[ωB97X-D3(BJ)] gaseous NCl, name: nitrogen monochloride: N–Cl distance = 1.606 Å